Calculated properties

Q: What does DFT-r2SCAN give for the metal with the most spin at an O vacancy (charge +1) in amorphous Ga-Zn-O with Ga:Zn = 1:1 (remark: not checked against measurements; a learned potential made the glass; this method's Ga and In couplings were 30 to 70% too small in two measured radicals; the isotropic part lacks core polarization; such forms are almost never the stable ones; some sites may ionize in a larger cell; some sites aren't minima in HSE06)?
A: The isotropic ⁶⁹Ga hyperfine coupling (mean over 28 sites where that is Ga) is 2038 MHz, the isotropic ⁶⁹Ga hyperfine coupling (lowest of 28 sites where that is Ga) is 804 MHz, the isotropic ⁶⁹Ga hyperfine coupling (highest of 28 sites where that is Ga) is 4176 MHz and the scatter (1σ) of the isotropic ⁶⁹Ga hyperfine coupling (over 28 sites where that is Ga) is 881 MHz.

Task: estimate the r²SCAN on HSE06 geometries result for the Be(Ga)-Ca(Ga) complex in α-gallium(III) nitride (charge -1, spin 1/2, about C1 symmetry, nucleus: N with 1 Be at 1.79 Å and 3 Ga at 1.94 to 1.95 Å, 2.65 Å from the atom with the most spin).
Answer: quadrupole coupling eQVzz/h of ¹⁴N -0.79 MHz and net spin on the atom (in its Voronoi cell) 0.104 electrons

Task: estimate the PBEsol on rescaled r²SCAN geometries result for I trapped at a vacancy of Ir in IrO2 [P42/mnm] (I next to 6 O) (remark: not checked against measurements; the small cell strains the interstitial, raising its energy).
Answer: binding energy of interstitial I to the vacancy (positive if they attract, without zero-point energy) 8.05 eV and binding energy of interstitial I to the vacancy (positive if they attract, with zero-point energy from r2SCAN) 8.06 eV

Q: What does ωB97M-V//r²SCAN+rVV10 give for SiH2(NHtBu)2 adsorbed on Ge(100)-(2×1), with one OH and one H on each dimer, and every OH on the same side of the row (coverage 0.39 per nm², reacted: split into SiC8H22N2O (with OH from the surface, unbound) and H (on Ge), 1 Si-H bond opened) (remark: not checked against measurements; other products may be lower)?
A: The reactive adsorption energy from the gas (negative if exothermic) is -1.72 eV.

Task: estimate the result of a mean-field microkinetic model on rev-vdW-DF2 (worse than guessing on published processes) for the Zr(N(CH3)2)4-then-Si3H8 thermal ALD process for ZrSi2 on Si-terminated ZrSi2(021) (axes c < a < b) (doses: 10 Pa for 2 s then 100 Pa for 10 s, with 5 s purges) (remark: this model missed its lab check; growth from the precursor alone may be false; the model has no sink for the precursor's carbon, so any that stays limits growth; no growth of ZrSi2, with solid SiC favoured; that may be false, as this functional puts deposition too far uphill).
Answer: net Si growth per cycle (100 °C) 0.00 atoms/nm² and net Zr growth per cycle (100 °C) 0.00 atoms/nm²

Q: What does DD-r²SCAN give for the W(Hf)-H(i) complex in ordered Hf0.5Zr0.5O2 [Pc] (net magnetization 1 μB (q = +2), 2 μB (q = +1), metastable geometry for q = +2) (remark: the pair isn't bound at some charges; such values missed their lab check)?
A: The emission width at 0 K (electron capture at charge +2) is 0.56 eV.

Q: What does HSE06-D3(BJ)//r²SCAN+rVV10 give for the reaction O-H* + B(OMe)3 → O-B(OMe)2* + MeOH (first ligand exchange) on α-cristobalite SiO2(101) with 4.9 single silanols per nm² (1.63 nm² cell)?
A: The lowest unoccupied level of the slab (after the step, with any gaseous product gone, relative to vacuum) is -1.08 eV.

Q: What does r²SCAN+rVV10 give for Na-doped zincblende ZnO (4.17% cation substitution) with charge-compensating vacancies on 2.08% of the O sites (zero stress, one Zn46Na2O47 special quasirandom structure (SQS)) (remark: not checked against measurements)?
A: The energy relative to the wurtzite phase is 19.3 meV per formula unit.

Q: What does PBEsol with spin-orbit coupling give for 2D SiS (monolayer, SnS prototype) (after relaxation of an initially polar structure) (remark: not checked against measurements; another form is lower than the polar one)?
A: The valence band maximum relative to the vacuum above (at Γ) is -5.309 eV and the conduction band minimum relative to the vacuum above (at 0.80 of the way from Γ to Y) is -4.143 eV.

Task: estimate the r²SCAN+rVV10 result for a free-standing (101)-cut membrane of rutile-structured TiO2 (P42/mnm) comprising 6 cationic layers (2×1 cell, 1 × (3 O replaced by 2 N) on each face per 50 Å² cell) (remark: not checked against measurements).
Answer: mean bond length of N bound to 3 cations (at the surface) 1.89 Å, mean Bader charge of N bound to 3 cations (at the surface) -1.38 e, mean bond length of O bound to 2 cations (at the surface) 1.82 Å, mean Bader charge of O bound to 2 cations (at the surface) -1.08 e, mean bond length of O bound to 3 cations (at the surface) 1.94 Å and mean Bader charge of O bound to 3 cations (at the surface) -1.19 e

Task: estimate the DFT-r2SCAN result for nitrogen trapped by the tantalum vacancy in TaSi2 (tantalum disilicide) [P6222] (nearest neighbors of N: 4 Si).
Answer: shortest N-Si distance 1.82 Å and distance of N from the nearest ideal Ta site (a vacated one) 1.29 Å

Task: estimate the PBE0-D3(BJ)/SMD//B3LYP-D4 result for the breaking of the W-O bond in a cluster model of WO3, WO2(OH)-OWO2OH, on reaction with HF2⁻ in the aqueous phase (6 additional explicit water molecules, 1 M etchant, pathway in which the metal first binds the incoming group) (remark: this method missed its lab check; the change with temperature is unreliable; the metal has fewer neighbors than in many solids, so may react far more easily than its film; the metal may hold too few waters; ωB97M-V's barriers on metals are below measured ones; forms with a further bridge, which can be much lower, were left out).
Answer: log10 of the Eyring rate per bond in s⁻¹ (80 °C, 1 mol/L of etchant) 4.6

Q: What does DFT-r2SCAN give for Ti substituted on the Sc site at the Al3Sc (L1₂) Σ3 (112)[1-10] symmetric tilt boundary (1.22 at/nm² of solute)?
A: The shortest Ti-Al distance is 2.70 Å, the Bader charge of the Ti solute is 0.86 e and the expansion normal to the boundary, relative to the clean one is -0.06 Å.

Q: What does r²SCAN + T-matrix and Boltzmann transport give for Ta on Al's site in zinc-blende AlP [F-43m] (charge +2, no free-carrier scattering) (remark: this method missed its lab check on dopants that give free carriers; the defect's scattering is probably a little low)?
A: The lattice thermal conductivity at 300 K (1e17 defects/cm³) is 105 W/(m K), the lattice thermal conductivity at 300 K (1e18 defects/cm³) is 97.4 W/(m K), the lattice thermal conductivity at 300 K (1e19 defects/cm³) is 73.6 W/(m K), the lattice thermal conductivity at 300 K (1e20 defects/cm³) is 32.5 W/(m K) and the lattice thermal conductivity at 300 K (1e21 defects/cm³) is 9.12 W/(m K).

Q: What does RPBE//r²SCAN+rVV10 give for the etch step Cl2(g) → Cl (on a further Ge) + Cl (on a further Si), with the surface's Ge-Si parted (the first reaction of Cl2 near the Si-Ge dimer bond of (*GeH)(*Si)2SiH) on Si0.5Ge0.5(100)-2×1 with one H saturating the dangling bond of each dimer atom (at a site with one Si that starts bonded to H at 1.49, Si at 2.35, Si at 2.36 and Ge at 2.46 Å, 1.22 nm² cell) (remark: not checked against measurements; one random arrangement of the alloy)?
A: The adsorption energy before reaction (negative if bound) is 0.11 eV and the reaction energy (from the separated reactants to the product) is -2.31 eV.

Task: estimate the DFT-r2SCAN result for the point defect Re(V) in VN (vanadium mononitride) [P-6m2].
Answer: Bader charge of Re 1.35 e, magnetic moment of Re 0 μB, relaxation volume 2.5 Å³, shortest Re-N distance 2.07 Å and shortest Re-V distance 2.66 Å

Task: estimate the r²SCAN+rVV10 result for an O atom (in O2; bonded to O, and to Si of the surface) of reacted O3 (split into O (on N) and O2 (on Si)) on F- and NH-terminated amorphous Si3N4 (4.3 and 4.3 per nm², respectively) (surface coverage 0.86 nm⁻²) (remark: one small patch, and a learned potential made the glass; the surface is metastable, as it has a lower form; other products may be lower).
Answer: bond length O-O 1.38 Å, bond length O-Si (to the surface) 1.67 Å and height above the adsorbate-free surface's top heavy atom -0.1 Å

Q: What does transition-state theory on r²SCAN+rVV10 give for a single Pd adatom at a close-packed step of Cu(100) (remark: this method missed its lab check on barriers)?
A: The rate per path of descending the step by a hop (25 °C) is 7.6e-09 s⁻¹, the rate per path of descending the step by a hop (100 °C) is 0.00011 s⁻¹, the rate per path of descending the step by a hop (250 °C) is 5.7 s⁻¹ and the rate per path of descending the step by a hop (400 °C) is 2400 s⁻¹.

Q: What does harmonic transition-state theory on rev-vdW-DF2 give for CH3CH(CH3)OH(ads) → CH3CH(CH3)O(ads) + H(ads) on Ir(111) at a CO precoverage of 7.8 nm⁻² (1.03 nm² of surface per periodic cell) (remark: this method missed its lab check on clean surfaces' barriers; the layer rearranges into a higher form than its reference, and a lower one may exist; any barrier to entering the layer is left out; may be too fast, as any rise to the separated fragments isn't counted)?
A: The log10 of the reaction probability per collision from the gas (300 °C, if the layer doesn't block it) is -6.5.

Q: What does optB88-vdW//rev-vdW-DF2 give for adsorbed Cl on PF3-precovered (4.4 nm⁻²) Si-terminated PtSi(011) (cell axes ordered b < a < c) (1.58 nm² of surface per periodic cell) (remark: the same calculation in rev-vdW-DF2 missed its lab check on clean surfaces; the layer has a lower arrangement that the search missed; the search may have missed a lower arrangement of the layer)?
A: The adsorption energy (negative if bound) is -3.80 eV.

Q: What does harmonic transition-state theory on r²SCAN+rVV10//rev-vdW-DF2 give for the reaction Si3H8* → SiH3SiH2* + SiH3* on Si-terminated CoSi2(111) precovered with 3.4 (EtCp) per nm² (1.49 nm² of surface per periodic cell) (remark: the same calculation in rev-vdW-DF2 missed its lab check on clean surfaces' barriers; the layer has a lower arrangement that the search missed; only an estimate, as no saddle converged)?
A: The log10 of the forward rate constant in s⁻¹ (200 °C) is -18.9, the log10 of the forward rate constant in s⁻¹ (300 °C) is -13.2, the log10 of the forward rate constant in s⁻¹ (400 °C) is -9.1 and the log10 of the reaction probability per collision from the gas (300 °C, if the layer doesn't block it) is -26.2.

Q: What does DFT-PBEsol give for carbon diffusion along the CSL heterointerface of Cu(111) and Ti(0001) (4:3 coincidence cell, rotation angle 30°, Ti strained by -0.6% and -0.6%) (remark: the same calculation in r2SCAN missed its lab check; an idealized interface; the defect probably lies lower away from the interface)?
A: The segregation energy from its most stable site in bulk Cu (negative if bound) is -2.17 eV.

Q: What does optB86b-vdW on r²SCAN geometries give for vacancy-mediated migration of osmium in NbSi2 (niobium disilicide) [P6222] (Nb sublattice, paired with V_Nb, rich limits at the elemental references or the onset of spontaneous vacancy formation, other compounds not considered) (remark: the same calculation in r2SCAN missed its lab check; an upper bound; diffusion in real samples may be far faster)?
A: The activation energy of diffusion with equilibrium vacancies (Nb-rich) is 8.29 eV and the activation energy of diffusion with equilibrium vacancies (Si-rich) is 6.69 eV.

Task: estimate the r²SCAN+rVV10 result for the etch step *NH2 + *NH → *N + NH3(g) (NH3 forming from NH2 and a neighbouring NH; once the site has reacted with 3 HCl) on clean β-Mo2N(001) (simulation cell with a 1.44 nm² cross-section parallel to the surface) (remark: not checked against measurements; other bonds change too; r2SCAN+rVV10's magnetism here may be an artefact; the initial surface may have a lower form; the surface is metastable, as it has a lower form).
Answer: reaction energy (to the separated products, at the best site found) 1.65 eV

Q: What does DFT (LDA) give for antipolar orthorhombic (Pbca) ZrO2 with Al on 12.5% of the cation sites and W on 6.25% of the cation sites (stress-free, one quasi-random Zr26Al4W2O64 cell) (remark: not checked against measurements)?
A: The shortest edge of the pseudocubic cell is 4.928 Å, the middle edge of the pseudocubic cell is 4.989 Å and the longest edge of the pseudocubic cell is 5.151 Å.

Q: What does HSE06 on r²SCAN geometries give for an O atom (bonded to 1 In, 1 Ga and 1 Zn at 1.84 to 2.14 Å) in amorphous 10:1:1 indium-gallium-zinc oxide (defect-free, melt-quenched sample 5) (remark: such values missed their lab check; a learned potential made the glass; the sign means little, as η is near 1)?
A: The quadrupole coupling C_Q of ¹⁷O is 3.77 MHz.

Q: What does DFT-HSE06 give for the N(O)-N(O) complex in alpha-quartz germania [P3121] (charge -1, spin 1/2, about C1 symmetry, nucleus: O with 2 Ge at 1.74 to 1.76 Å, 2.88 Å from the atom with the most spin) (remark: this charge is never the stable one)?
A: The isotropic ¹⁷O hyperfine coupling a is -4.62 MHz, the axial ¹⁷O hyperfine coupling b (A∥ = a + 2b) is -1.08 MHz, the quadrupole coupling eQVzz/h of ¹⁷O is -7.42 MHz, the field-gradient asymmetry η is 0.60, the net spin on the atom (in its Voronoi cell) is 0.005 electrons and the net s spin on the atom (in its PAW sphere) is 0.001 electrons.

Task: estimate the DFT (LDA) result for monoclinic ZrO2 (P21/c) alloyed with Y and W at 12.5% and 6.25% of the metal sites, respectively (zero stress, one Zr26Y4W2O64 special quasirandom structure (SQS)) (remark: not checked against measurements).
Answer: energy relative to the polar Pca21 phase -36.1 meV per formula unit

Task: estimate the DFT-r2SCAN result for an O atom (bonded to 2 In and 2 Zn; 2.77 Å from the defect) at interstitial H (charge -1; as H on metal; nearest metals Zn at 1.6 Å, Zn at 1.7 Å, In at 2.9 Å, In at 3.3 Å and Zn at 3.6 Å) in amorphous In-Zn-O with In:Zn = 2:1 (remark: such values missed their lab check; a learned potential made the glass; usually not the lowest form at this charge; includes a lasting rearrangement of the glass).
Answer: quadrupole coupling C_Q of ¹⁷O -1.86 MHz and field-gradient asymmetry η 0.60

Q: What does DFT-r2SCAN give for an O atom (bonded to 3 Ga; 2.78 Å from the defect) at an O vacancy (charge 0; the missing O was bonded to 1 In and 2 Ga; nearest metals Ga at 1.4 Å, In at 1.7 Å, Ga at 2.6 Å, Ga at 3.5 Å and Ga at 3.5 Å) in amorphous In-Ga-O with In:Ga = 1:5 (remark: not checked against measurements; a learned potential made the glass; includes a lasting rearrangement of the glass; with the core hole its sign may differ)?
A: The initial-state O 1s binding-energy shift (relative to its element's mean in the defect-free film) is -0.45 eV and the initial-state O 1s binding-energy shift (relative to the same atom without the defect) is -0.65 eV.

Q: What does TASK on r²SCAN geometries give for ZnTe (F-43m) with Cl replacing 1.56% of the Te atoms (2.8×10²⁰ cm⁻³) (non-SOC calculation, ordered array of charge-neutral dopants, undoped r2SCAN+rVV10 cell parameters) (remark: the same calculation in HSE06 missed its lab check)?
A: The theoretical change in the band gap (undoped host with as many electrons in jellium) is -0.006 eV.

Q: What does HISS give for interstitial W in zinc-blende GaAs [F-43m] (net spin 2 μB at charge +2 and 1 μB at charge +1) (remark: this method missed its lab check)?
A: The transition level above valence band (+2/+1) is 0.66 eV and the transition level below conduction band (+2/+1) is 1.06 eV.